Computed values

compound & symmetry & system & theory & ΔE$_{sub}$ [eV] \\
\hline
monoclinic La$_4$SbP$_2$Se & P2/m & C at the P position (C$_{\mathrm{P}}$) (site 1 of 2), sublattice concentration 1/8 & HSE06 & 4.18 \\